* A15 Mo3Ge (space group Pm-3n), Mg substituting for Ge, 1 in 8: PET-OMAD-S (machine-learned potential) substitution energy 1.56 eV
* W2SrBaO8 (space group I-4m2, #119), (100) surface plane, 3.9 Å film: DFT (PBEsol) surface energy per unit area 0.32 J/m^2